formula  symmetry  functional  energy of mixing from AgLiCdSiS4 and AgLiCdSiSe4 in the I-4 structure [meV/atom]
CdLiAgSiSe3S  P1  HSE06 hybrid DFT  2.134